Within HISS, a regular Al–O bond near the Al₂O₃/Ge(001) interface (0.9 Å into the amorphous Al2O3 from interface 1, the upper (001) face of Ge against Al2O3, total charge 0, reaction: Al-O + HF → Al-F + H-O) (remark: one path at one site in one model; the end is hardly a minimum; not checked against measurements) is found to have an energy of reaction (final minus initial state) of 1.03 eV.
an O vacancy near the interface of Al2O3 on 4H-SiC(0001) (3.4 Å into the amorphous Al2O3 from interface 1, the Si face, (0001), of 4H-SiC against Al2O3, total charge +1, reaction: H in the O vacancy → the vacancy + H on a nearby anion) was studied in DFT-r2SCAN (remark: one path at one site in one model; may include a change elsewhere in the stack; the products have a lower arrangement; not checked against measurements), where its energy of reaction (final minus initial state) equals 1.73 eV.
a normal Hf-O bond at the orthorhombic Hf₀.₅Zr₀.₅O₂(100)/amorphous Al₂O₃ interface (0.0 Å into the amorphous Al2O3 from interface 1, total charge 0, reaction: among the atoms of Hf-O + H2O, a step that breaks Al-O, Al-O, Al-O and O-H and forms Zr-O, Hf-O, Al-O, Al-O, Al-O and O-H) was studied in r2SCAN+rVV10 (remark: one path at one site in one model; not checked against measurements), where its energy of reaction (final minus initial state) equals 0.09 eV.
Within DFT-HSE06, a regular silicon-silicon bond near the interface of SiO₂ with (001) silicon (structural model 2) (1.9 Å into the Si from interface 1, total charge 0, reaction: Si-Si + NH3 → Si-NH2 + H-Si) (remark: one path at one site in one model; an end point may not be fully relaxed; the path dips below its start; not checked against measurements) is found to have an energy of reaction (final minus initial state) of -0.12 eV.
Within DFT-r2SCAN, a regular Si-O bond near the interface of HfSiO4 on Si(001) (0.1 Å into the Si from interface 1, the upper (001) face of Si against HfSiO4, total charge 0, reaction: among the atoms of Si-O + H2O, a step that breaks O-H and forms Si-O and O-H) (remark: one path at one site in one model; not checked against measurements) is found to have an energy of reaction (final minus initial state) of 1.23 eV.
a Si dangling bond (backed by two Si and one O) near the interface of SiO2 on Si0.75Ge0.25(001) strained to Si (0.7 Å into the Si0.75Ge0.25 from interface 2, total charge 0, reaction: Si-F → bare Si + F in a nearby bond) was studied in HISS (remark: one path at one site in one model; not checked against measurements), where its energy of reaction (final minus initial state) equals 2.27 eV.
Within HISS, a near-interface Ga dangling bond backed by three N, SiO₂ on the polar faces of Al₀.₂₅Ga₀.₇₅N (0.6 Å into the Al0.25Ga0.75N from interface 1, the metal face, (0001), of Al0.25Ga0.75N against SiO2, total charge 0, reaction: among the atoms of Ga-H + HF, a step that breaks Ga-H and O-H and forms Al-F, Ga-O, Ga-O and H-H) (remark: one path at one site in one model; may include a change elsewhere in the stack; not checked against measurements) is found to have an energy of reaction (final minus initial state) of 0.76 eV.
a dangling bond of Ge3≡Ge• type near the Ge(001)/GeO₂ interface (0.9 Å into the Ge from interface 1, total charge 0, reaction: Ge-H + NH3 → Ge-NH2 + H2) was studied in RPBE (remark: one path at one site in one model; an end point may not be fully relaxed; not checked against measurements), where its energy of reaction (final minus initial state) equals 0.13 eV.
a dangling bond of Si3≡Si• type near the Si(001)/Al₂O₃ interface (0.5 Å into the Si from interface 2, the lower (001) face of Si against Al2O3, total charge 0, reaction: among the atoms of Si-Cl + H2O, a step that breaks Si-Cl, Al-O and O-H and forms Si-O, Al-Cl and O-H) was studied in RPBE (remark: one path at one site in one model; the products have a lower arrangement; not checked against measurements), where its energy of reaction (final minus initial state) equals -0.41 eV.
Within DFT-r2SCAN, oxygen vacancy (V_O) in the vicinity of the HfO₂/Ge(001) interface (2.4 Å into the amorphous HfO2 from interface 1, the upper (001) face of Ge against HfO2, total charge +1, reaction: H in the O vacancy → the vacancy + H on a nearby anion) (remark: one path at one site in one model; not checked against measurements) is found to have an energy of reaction (final minus initial state) of -0.53 eV.
Within DFT-HSE06, V_O defect in the interface region of HfO₂ on GaN(0001) (4.8 Å into the amorphous HfO2 from interface 1, the Ga face, (0001), of GaN against HfO2, total charge +1, reaction: H in the O vacancy → the vacancy + H on a nearby anion) (remark: one path at one site in one model; not checked against measurements) is found to have an energy of reaction (final minus initial state) of 2.05 eV.